DFT results

## amorphous SiO2 with 1.4 free OH per nm², reaction Si* + Hacac(g) → Si(acac)* + H* (on O) at a top Si atom (originally bonded to 4 O), 1.45 nm² cell
rev-vdW-DF2//r²SCAN+rVV10 results
remark: not checked against measurements; one patch of a glass that a learned potential made; the site is in a strained three-membered ring; the surface is metastable, as it has a lower form
ΔE of ligand uptake: -1.27 eV